According to r²SCANh, cubic perovskite caesium lead chloride has a calculated band gap of 2.94 eV.